Formula  Symmetry  Case  Method  Surface formation energy [J m-2]
trigonal AgIn2Sc3(10-10) surface  P-3m1  film 12.8 angstroms in thickness  r²SCAN+rVV10  1.39